Calculated properties

Calculations on the Si(SiH₃)(OH)₂-SiH₃ + HO₂⁻ reaction in water (Si–Si bond oxidation, silicon cluster model) (3 further explicit waters, etchant at 1 mol/L, multistep oxidation) with DLPNO-CCSD(T)/CBS//B3LYP-D4 plus ωB97M-V/SMD solvation (remark: this method missed its lab check) yield a G(reactant complex) − G(separated reactants) at 25 °C of -15.2 kJ mol⁻¹, a free energy of the Si–O bond-forming transition state TS1 relative to the isolated reactants at 25 °C of 17.4 kJ mol⁻¹, a ΔG(separated reactants → intermediate adduct) at 25 °C of 3.0 kJ mol⁻¹, a G(TS2) − G(separated reactants) at 25 °C (TS2: Si–O formation, Si–Si and O–O cleavage, 3 H transfers) of 8.0 kJ mol⁻¹ and a ΔG(separated reactants → product complex) at 25 °C of -572.6 kJ mol⁻¹.